Calculated properties

At the MS0 level, CaMgHg₂Al₂ in C2/m shows a density of states within about 0.4 eV of the Fermi level of 0.354 states/eV per atom.
According to HSE06+D3(BJ), 6R-TaS2 in R3m has a density of states within about 0.4 eV of the Fermi level of 0.404 states/eV per atom.
According to PBEsol, a neutral missing Zn atom (VZn) (site 4 of 4) in LaAg₄Zn₈ in C2/m (26-atom simulation cell) has a density of states within about 0.4 eV of the Fermi level of 0.418 states/eV per atom.
At the r2SCAN level, an Ag-for-Rh substitution (AgRh) in RhZn₂Ga in P4/mmm (1 in every 8 substituted) shows a density of states within about 0.4 eV of the Fermi level of 0.318 states/eV per atom.
According to PBEsol, neutral antisite N on the Al sublattice (NAl) in Hf₂AlN MAX phase (32-atom simulation cell) has a density of states within about 0.4 eV of the Fermi level of 0.375 states/eV per atom.
According to LDA, a neutral Si vacancy (site 4 of 5) in SnSi5CGe5 in Cm (36-atom cell) has a density of states within about 0.4 eV of the Fermi level of 0.204 states/eV per atom.
According to LDA, Zr₂Sn in I4/mmm (remark: doubtful: the average over energy may be far from the value at the Fermi level itself, and can even change the other way) has a density of states within about 0.4 eV of the Fermi level of 0.904 states/eV per atom.
At the GFN1-xTB (tight binding) level, a Nb-for-Mo substitution (NbMo) (site 1 of 2) in WTiMo₂S₈ in P3m1 (1 in every 6 substituted) (remark: doubtful: it relaxed to a cell whose proportions differ from the given one's by over 8%) shows a density of states within about 0.4 eV of the Fermi level of 0.396 states/eV per atom.
According to r²SCAN+SOC, purple gold (AuAl₂) (remark: doubtful) has a density of states within about 0.4 eV of the Fermi level of 0.303 states/eV per atom.
At the r²SCAN+D3(BJ) level, PdZn3 in I4/mmm shows a density of states within about 0.4 eV of the Fermi level of 0.220 states/eV per atom.
At the PBEsol level, MoRh₇ in Fm3̄m shows a density of states within about 0.4 eV of the Fermi level of 1.123 states/eV per atom.
At the mBEEF level, ordered Zr₀.₅Ti₁.₅B in Cm shows a density of states within about 0.4 eV of the Fermi level of 0.771 states/eV per atom and an energy of mixing from Zr2B and Ti2B in the C2/m structure of 42.01 meV/atom.
According to r²SCAN+rVV10, a Cd-for-Mn substitution (CdMn) in L12 Mn₃Ge in Pm3̄m (1 in every 24 substituted) has a density of states within about 0.4 eV of the Fermi level of 0.723 states/eV per atom, a spin polarisation near the Fermi level of -30.51 %, a net spin moment of the cell of 69.82 μB and a largest spin moment on one atom of 3.374 μB.
According to optB86b-vdW, an As-for-Ge substitution (AsGe) (next to 5 Ge, 2 Mo and 3 Ti) in TiMo₂Ge₆ in C222 (1 in every 24 substituted) has a density of states within about 0.4 eV of the Fermi level of 0.420 states/eV per atom.
According to r2SCAN, a neutral N interstitial in Sc2SnN in P63/mmc (32-atom cell) has a density of states within about 0.4 eV of the Fermi level of 0.340 states/eV per atom.
At the PBEsol+D3 level, a Sb-for-Au substitution (SbAu) in L10 AuCu in P4/mmm (1 in every 16 substituted) shows a density of states within about 0.4 eV of the Fermi level of 0.268 states/eV per atom.
According to HSE06, a W-for-Nb substitution (WNb) (site 2 of 2) in Ti₂Si₃Nb₂C₇ in Cm (1 in every 6 substituted) has a density of states within about 0.4 eV of the Fermi level of 0.230 states/eV per atom.
According to LDA, a N-for-C substitution (NC) (site 4 of 6) in ordered Sn₁.₅Si₂.₅GeC₃ in P1 (1 in every 12 substituted) has a density of states within about 0.4 eV of the Fermi level of 0.165 states/eV per atom.
According to HSE06, a neutral In-on-Hf antisite in HfPt4In in P21/m (24-atom cell) has a density of states within about 0.4 eV of the Fermi level of 0.301 states/eV per atom.
According to PBEsol, ordered W₀.₀₆₂₅Mo₀.₉₃₇₅ in Cmmm has a density of states within about 0.4 eV of the Fermi level of 0.650 states/eV per atom.
At the PBEsol level, a Cl-for-S substitution (ClS) (5-fold site) in RbUCuS₃ in Cmcm (1 in every 18 substituted) shows a density of states within about 0.4 eV of the Fermi level of 0.990 states/eV per atom, a spin polarisation near the Fermi level of 97.47 %, a net spin moment of the cell of 13 μB and a largest spin moment on one atom of 1.954 μB.
According to PBEsol, Zr6MnIn2 in P-62m has a density of states within about 0.4 eV of the Fermi level of 1.068 states/eV per atom.
At the PBEsol level, neutral antisite Rh on the Cu sublattice (RhCu) in RhPdCuIn in F4̄3m (32-atom simulation cell) shows a density of states within about 0.4 eV of the Fermi level of 0.560 states/eV per atom.
According to r²SCAN+SOC, HfZr₃NbN₅ in I4mm (remark: doubtful) has a density of states within about 0.4 eV of the Fermi level of 0.343 states/eV per atom.